Simulation summary

[BLYP] PuSb (Fm-3m) (remark: doubtful: it includes the strain energy of another functional's geometry): formation energy from the elements = -0.73 eV atom⁻¹; vs experiment: formation enthalpy = -150 kJ/mol (298 K)
[r²SCAN] AuAg4Al (Cmmm), (010) surface plane, t_film = 12.5 Å: workfunction = 4.32 eV